DFT results

Crystal  Case  Theory  CBM depth below vacuum [eV]
SnPtSe4  sheet, in-plane εxx = εyy = +3%  r²SCAN  4.81